First-principles data

phosphorus dopant replacing silicon at film site 1, next to 4 Ti and 1 Si atoms, in sample 1 of an amorphous Ti₀.₅₀Si₀.₅₀ contact to silicon by HSE06 + spin-orbit coupling => dopant segregation energy referenced to the bulk -1.26 eV, electron barrier height shift 0.049 eV